Computed values

HSE06@PBE run on SiGe3O8 (C2), -2.4% biaxial strain in the (010) plane finished: calculated min. direct gap = 5.502 eV
rev-vdW-DF2 run on orthorhombic PbS (Cmcm) finished: mh* (harmonic average over directions) = 0.205 mₑ [experiment: PbS (Fm-3m): hole mass 0.1 m_e]